1. monoclinic Pd4Au3In2 (C2/m): HSEsol mean atomic volume 16.3 Å^3/atom
2. orthorhombic TiRh2Al8 (Immm), Ag at the Rh position (Ag_Rh), 1 of 6 replaced: GGA-PBEsol D(E) averaged from about 0.4 eV below to about 0.4 eV above E_F 0.296 states/eV per atom